Computed values

Compound; Case; Theory; Shortest Y-Mo distance [Å]; Energy penalty for distorting the sheet [eV]
single Y atom on free-standing monolayer 1H-MoSe2 with one Se of the top layer substituted by O; TS for passing through the sheet; r2SCAN+rVV10; 3.05; 7.71